Calculated properties

Formula, Symmetry, Theory, Mean Bader charge on sodium atoms [e], Mean Bader charge on cerium atoms [e], Mean Bader charge on vanadium atoms [e], Mean Bader charge on selenium atoms [e]
V₂CeNa₃Se₆, "C2/m, #12", r2SCAN meta-GGA, 0.85, 1.82, 1.38, -1.19